First-principles data

NbVN (No. 129) by vdW-DF3-opt2 => formation energy -1.0 eV/atom
FrK2I2Br (No. 8) by PET-MAD-S 1.6 (machine-learned potential) (remark: without LO-TO splitting) => highest zone-center phonon 127 cm-1
RbTl2NbSe4 (No. 121) by TM => volume 31 Å³/atom
Sn5GeSi3C (No. 8), at 1.5 GPa by PBEsol => theoretical band gap 0.0 eV
W10AgAu (No. 12) by PBEsol => density of states within about 0.4 eV of the Fermi level 0.669 states/eV per atom, shear modulus (Hill average) 70.23 GPa, Young's modulus (Hill average) 194.7 GPa, Poisson's ratio (Hill average) 0.386, longitudinal speed of sound in a polycrystal 4.507 km/s, transverse speed of sound in a polycrystal 1.940 km/s
TiTa2Si2 (No. 127) by PBEsol => density of states within about 0.2 eV of the Fermi level 0.288 states/eV per atom, shear modulus (Hill average) 136.4 GPa, Young's modulus (Hill average) 334.9 GPa, elastic constant C11 381.4 GPa, elastic constant C12 103.2 GPa, elastic constant C13 135.2 GPa
RuRh (No. 59), on the lattice of RuPt by PBEsol => electron-phonon coupling constant λ 0.650, electrons' mean free path at 300 K 4.356 nm
NaHS (I4/m), +2.4% biaxial strain in the (001) plane, other dimensions held by evGW0@r2SCAN => theoretical band gap 5.4 eV